First-principles data

crystal  space group  case  functional  remark  surface energy γ [J m⁻²]
CaIn₂(101̄2) surface  P6₃/mmc, #194  -  r2SCAN+rVV10  -  0.92
ordered HgSe₀.₈S₀.₂(112̄0) surface  R3m, #160  -  r²SCAN  -  0.20
La₂Cu₅Ga₃(110) surface  Ibam, #72  -  r²SCAN  -  1.19
Ge₅Te₇(101̄) surface  C2/m, #12  -  r2SCAN+rVV10  perhaps lowered by a distortion  0.26
InGe₆Te₈(011̄5) surface  R3̄, #148  -  r2SCAN+rVV10  -  0.21
TiVTc₂(331) surface  Fm3̄m, #225  -  r²SCAN  -  3.13
Mn3Fe2  R-3m  (10-11) surface  r²SCAN  -  1.74
Zr₆ON₂(112) surface  Pnnm, #58  -  r²SCAN  -  1.88
HgPb3  P4/mmm  (102) surface  r²SCAN  -  0.30
Cs24SrPr7O24  Cm  (110) surface  r²SCAN  -  0.21
Ag₂In₂SeS₃(111̄) surface  C2, #5  -  r2SCAN+rVV10  -  0.54
V₅GaC₂(011) surface  Immm, #71  -  r²SCAN  -  2.60
Nb₂W₃Mo₄(0001) surface  P3̄m1, #164  -  r²SCAN  -  3.29
Ag₄Cu₄Al₈OTe₁₅(11̄1) surface  P1, #1  -  r²SCAN  -  0.35
ZrTe₂S(102) surface  P2₁/m, #11  -  rev-vdW-DF2  perhaps lowered by a distortion  0.27
MnZrO₃(112̄0) surface  R3c, #161  -  r2SCAN+U  -  1.47
Ti₂InN MAX phase(0001) surface  -  -  r²SCAN  -  1.92
BaCaGe(101) surface  Pnma, #62  -  r²SCAN  -  0.57
Y5Ru2  C2/c  (11-1) surface  r²SCAN  -  1.17
Ba11In6O3  I4/mcm  (110) surface  r²SCAN  -  0.53
Sc2FeGa8  P4/mmm  (001) surface  r²SCAN  -  1.14
ordered HgTe₀.₂₅S₀.₇₅(010) surface  Pmn2₁, #31  -  r2SCAN+rVV10  -  0.27
Rb₂NiO₂(001) surface  I4/mmm, #139  -  r2SCAN+U  -  0.22
perovskite lanthanum scandium oxide(001) surface  -  -  r²SCAN  -  1.31